DFT results

Compound & Symmetry & Case & Theory & Remark & Result \\
\hline
CuInTe2 & - & sheet & GGA-PBE & - & ionization energy 4.69 eV \\
CaCo₂O₄Sr & I4/mmm, no. 139 & +1.5% biaxial strain parallel to (110) & rigid-ion Morse (force field) & doubtful: it relaxed to a cell whose proportions differ from the given one's by over 8% & energy relative to the unstrained cell 2.785 meV/atom; mean in-plane stress, positive in tension 2.185 GPa \\
ordered In₀.₇₅Ga₀.₂₅Se & - & 2D form, uniaxial strain of +1.2% in the sheet plane, transverse to the shortest primitive vector & GGA-PBE & doubtful & hole mass (harmonic mean over directions) 2.750 m_e \\
AuLa₂Mn₃Si₄ & P4̄m2, no. 115 & +1.5% biaxial strain parallel to (001) & DFT-LDA & doubtful & magnetic moment 0.51 μB per atom \\
N₇Sc₄Y₃ & C2/m, no. 12 & - & PET-OMat-S+D3(BJ) (machine-learned potential) & - & shear modulus (Hill average) 137.5 GPa; Young's modulus (Hill average) 328.5 GPa \\
As₂GaIn₃Sb₂ & P3m1, no. 156 & - & SevenNet-0 (machine-learned potential) & without LO-TO splitting & highest zone-center phonon 192 cm⁻¹ \\
NiC & Fm-3m & - & AM05 & - & density of states within about 0.2 eV of the Fermi level 0.645 states/eV per atom \\
BiS₄SbSn & - & 2D form & DFT-LDA & - & calculated smallest direct gap 0.793 eV \\
AsBi₃O₇ & P1̄, no. 2 & (001)-plane biaxial strain: +1%, cell clamped out of plane & DFT-LDA & - & electron effective mass 0.87 electron masses \\
Hf₃Nb₂O₁₀ & I4/mmm, no. 139 & +2.4% biaxial strain parallel to (001) & GGA-PBEsol & doubtful: the average over energy may be far from the value at the Fermi level itself, and can even change the other way & density of states within about 0.4 eV of the Fermi level 0.500 states/eV per atom \\
O₆Pb₂SnTi & Pmm2, no. 25 & - & MACE-MPA-0 (machine-learned potential) & without LO-TO splitting & highest zone-center phonon 681 cm⁻¹ \\
Cu & Fm3̄m, no. 225 & - & MS2 & - & density of states within about 0.2 eV of the Fermi level 0.297 states/eV per atom; mean Fermi velocity 10.96 10⁵ m/s \\
AuCl₆Na₂Y & Fm3̄m, no. 225 & pressure: 6 GPa & HSE & - & calculated smallest direct gap 3.555 eV \\
Dy₃NiSi₂ & Pnma, no. 62 & - & GGA-PBE & - & lattice constant a 11.27 Å; lattice constant b 4.115 Å; lattice constant c 11.25 Å \\
TiReS2Se2 & P-6m2 & - & PET-OMat-S (machine-learned potential) & doubtful: it includes the strain energy of another functional's geometry & formation energy -0.60 eV per atom \\
ordered SnS₁.₇₅Se₀.₂₅ & Pm, no. 6 & - & PET-OMAD-S+D3(BJ) (machine-learned potential) & - & formation energy -0.56 eV per atom \\